{"compound": "scandium orthovanadate", "space_group": "P2/c", "method": "DFT-r2SCAN", "density [g/cm³]": 4.34, "energy above the convex hull of competing phases [meV/atom]": 57, "cohesion energy [eV atom⁻¹]": 6.43, "experiment": "ScVO4 (I41/amd): density = 3600 kg/m³"}
{"compound": "NiPd2Te4", "space_group": "C2/m", "method": "DFT-r2SCAN", "density [g/cm³]": 8.34, "energy above the convex hull of competing phases [meV/atom]": 34, "cohesion energy [eV atom⁻¹]": 3.41, "N(EF) [per eV per atom]": 0.48}
{"compound": "NH4Tl3Ge4Cl12", "space_group": "P1", "method": "r2SCAN+rVV10", "density [g/cm³]": 3.88, "energy above the convex hull of competing phases [meV/atom]": 15, "cohesion energy [eV atom⁻¹]": 3.19}
{"compound": "LaCuSb2", "space_group": "P4/nmm", "method": "r2SCAN+rVV10", "density [g/cm³]": 7.49, "energy above the convex hull of competing phases [meV/atom]": -14, "cohesion energy [eV atom⁻¹]": 4.33, "N(EF) [per eV per atom]": 0.36}